Calculated properties

At the r²SCAN level, pyrite-type platinum pernitride (uniaxial strain ∥ [001]: +1.5%, transverse dimensions constant) shows a static permittivity of 20.4.
According to r²SCAN+D3(BJ), tetragonal lanthanum fluoride selenide has a static permittivity of 16.8.
At the r²SCAN level, La1 Na1 Se4 Sr2 [P2/m] shows a static permittivity of 12.9.
According to r²SCAN, I4 In1 K2 Na1 [P2/m] (uniaxial strain ε = -0.75% along [010]) has a static permittivity of 9.0.
At the PBEsol level, Ca1 Lu2 O4 [Cmcm] shows a static permittivity of 22.4.
At the PBEsol level, O6 Si2 Sn1 [C2] shows a static permittivity of 5.9.
At the PBEsol level, Be1 Br4 Cu2 [I-42m] shows a static permittivity of 6.1.
According to r²SCAN, Ba2BiTaO6 [R-3] (at 10 GPa) has a static permittivity of 47.9.
At the PBEsol level, Y2ScCuAg2O6 [C2] shows a static permittivity of 12.3.
According to r²SCAN, RbNaZnO2 [C2/m] has a static permittivity of 9.1.
At the r²SCAN level, I1 N3 Rb2 [P4/mbm] shows a static permittivity of 5.9.
At the r²SCAN level, B3 magnesium selenide (+3% isotropic strain within the (001) plane) shows a static permittivity of 6.9.
At the PBEsol level, La5 O9 Y1 [P3m1] shows a static permittivity of 25.3.
According to PBEsol, LiBiOSe [P4/nmm] (-2.25% biaxial strain in the (001) plane, other dimensions held) has a static permittivity of 36.4.
At the PBEsol level, Cd2 In1 Li1 Te4 [I-42m] (remark: doubtful) shows a static permittivity of 10.8.
At the PBEsol level, Bi1 Cd1 Cl6 In1 [P312] shows a static permittivity of 14.2.
At the r²SCAN level, BSiPN4 [R3] (+4.5% biaxial strain in the (10-10) plane, other dimensions held) shows a static permittivity of 6.7.
According to r²SCAN+D3(BJ), Ba1 Lu4 O9 Sr2 [R3] has a static permittivity of 21.4.
According to PBEsol, Cd1 Ga1 In1 Se2 Te2 [C2] (uniaxial strain ε = -1.2% along [001]) (remark: doubtful) has a static permittivity of 12.4.
According to r²SCAN+D3(BJ), Li2RaSnSe4 [I-42m] has a static permittivity of 9.3.
At the PBEsol level, Cd5 Te6 Zn1 [P31m] (remark: doubtful) shows a static permittivity of 11.4.
According to r²SCAN, Ga2 Mg1 Te4 [I-4] has a static permittivity of 10.2.
According to r²SCAN+D3(BJ), alpha-quartz germanium dioxide has a static permittivity of 6.0. When GeO2 (phase not stated) is measured, the static permittivity is 7.44 (in the basal plane, 298 K, infrared).
At the r²SCAN+D3(BJ) level, mercury tungstate (HgWO4) [C2/c] shows a static permittivity of 12.7.
According to r²SCAN, orthorhombic lanthanum yttrium oxide [Pnma] (-1.2% isotropic strain within the (001) plane) has a static permittivity of 45.0. In experiments on LaYO3 (Pnma), the static permittivity is 29 (film, La2O3 and Y2O3 combined 1:1).
According to PBEsol, Ga1 Ir1 Li1 Nb1 [F-43m] (remark: doubtful) has a static permittivity of 37.2.
At the r²SCAN level, delafossite YCuO2 [R-3m] (+2% biaxial strain in the (11-20) plane) shows a static permittivity of 10.9.
According to PBEsol, BiGaF6 [R-3] (on the lattice of BiInF6) (remark: doubtful: a control may not isolate what it is meant to, or may not be quite as described) has a static permittivity of 9.7.
According to r²SCAN, Ruddlesden-Popper barium orthostannate (+1.6% isotropic strain within the (001) plane) has a static permittivity of 19.4.
At the r²SCAN level, Al2 Se5 [I4/m] shows a static permittivity of 22.9.
At the r²SCAN level, calcium scandate (CaSc2O4) [P21/m] shows a static permittivity of 16.9.
At the PBEsol level, ordered Mg0.5Cd0.25Zn0.25Se [P-4m2] (+2% (110) biaxial strain, out-of-plane dimension fixed) shows a static permittivity of 9.3.